Simulation summary

a-In<sub>2</sub>O<sub>3</sub>, O atom (bonded to 3 In at 2.07 to 2.14 Å), no defects, quench #2 / HSE06 on r²SCAN geometries (remark: such values missed their lab check; a learned potential made the glass) / C_Q(¹⁷O): 5.03 MHz
amorphous InGaZnO4 of low density (4.75 g/cm³), O atom (bonded to 1 In, 1 Ga and 1 Zn at 1.78 to 2.16 Å), defect-free, quenched sample 8 / HSE06 on r²SCAN geometries (remark: such values missed their lab check; a learned potential made the glass) / C_Q(¹⁷O): 4.92 MHz
amorphous In-Ga-O with In:Ga = 1:1, O atom (bonded to 1 In and 2 Ga; to 2 In and 2 Ga without the defect; 1.88 Å from the defect) at interstitial H (charge -1; as a hydroxyl; nearest metals In at 2.4 Å, In at 2.5 Å, Ga at 2.8 Å, In at 2.9 Å and In at 3.0 Å) / DFT-r2SCAN (remark: such values missed their lab check; a learned potential made the glass; it may ionize in a larger cell; metals trap two of the electrons, and in HSE06 such forms are almost never as stable as charge +1; includes a lasting rearrangement of the glass) / C_Q(¹⁷O): -2.49 MHz / η (EFG): 0.73
amorphous In-Ga-Zn oxide (In:Ga:Zn = 2:1:1), O atom (of a hydroxyl; neighbours Zn at 2.10 Å (which has 4 O), In at 2.21 Å (5 O), In at 2.28 Å (5 O); H at 1.007 Å; 1.01 Å from the defect) at interstitial H (charge +1; as a hydroxyl; nearest metals Ga at 2.5 Å, Zn at 2.6 Å, In at 2.7 Å, Zn at 2.8 Å and In at 3.0 Å) / HSE06 on r²SCAN geometries (remark: such values missed their lab check; a learned potential made the glass; includes a lasting rearrangement of the glass; the sign means little, as η is near 1) / C_Q(¹⁷O): 4.08 MHz / η (EFG): 0.81
amorphous In-Zn oxide (In:Zn = 1:3), O atom (bonded to 2 In and 2 Zn; 3.74 Å from the defect) at interstitial H (charge +1; as a hydroxyl; nearest metals Zn at 2.1 Å, Zn at 2.4 Å, In at 2.6 Å, In at 2.7 Å and Zn at 2.7 Å) / DFT-r2SCAN (remark: such values missed their lab check; a learned potential made the glass; includes a lasting rearrangement of the glass) / C_Q(¹⁷O): 3.42 MHz / η (EFG): 0.53
non-crystalline In–Ga–Zn oxide with [In]:[Ga]:[Zn] = 4:1:1, O atom (bonded to 2 In and 1 Ga; 3.91 Å from the defect) at an O vacancy holding two H (charge +2; as one H on metal and a hydroxyl; the missing O was bonded to 4 In; nearest metals In at 2.1 Å, In at 2.2 Å, In at 2.3 Å, In at 2.7 Å and In at 3.6 Å) / LAK on r²SCAN geometries (remark: such values missed their lab check; a learned potential made the glass; includes a lasting rearrangement of the glass) / C_Q(¹⁷O): 3.47 MHz
non-crystalline In–Ga–Zn oxide with [In]:[Ga]:[Zn] = 2:1:2, O atom (bonded to 3 In and 1 Zn at 1.88 to 2.38 Å), no defects, quench #2 / HSE06 on r²SCAN geometries (remark: such values missed their lab check; a learned potential made the glass) / C_Q(¹⁷O): 3.49 MHz
amorphous In-Ga-O with In:Ga = 2:1, O atom (bonded to 1 In and 2 Ga; to 1 In and 3 Ga without the defect; 3.92 Å from the defect) at an O vacancy holding one H (charge -1; as H on metal; the missing O was bonded to 2 In and 1 Ga; nearest metals In at 1.4 Å, In at 1.9 Å, Ga at 2.2 Å, In at 3.4 Å and In at 3.4 Å) / LAK on r²SCAN geometries (remark: such values missed their lab check; a learned potential made the glass; metals trap two of the electrons, and in HSE06 such forms are almost never as stable as charge +1; the sign means little, as η is near 1) / C_Q(¹⁷O): 3.04 MHz